First-principles data

amorphous InGaZnO4, O atom (bonded to 1 In, 1 Ga and 1 Zn; 3.71 Å from the defect) at interstitial H (charge +1; as a hydroxyl; nearest metals Ga at 2.4 Å, Zn at 2.5 Å, Zn at 2.7 Å, Zn at 2.8 Å and Ga at 3.0 Å) | DFT-r2SCAN (remark: such values missed their lab check; a learned potential made the glass) | ¹⁷O quadrupole coupling constant (C_Q): 5.62 MHz | η (EFG): 0.64